Calculated properties

hexagonal PdNi [P-6m2, #187]; PBE; ΔE<sub>f</sub> 0.09 eV/atom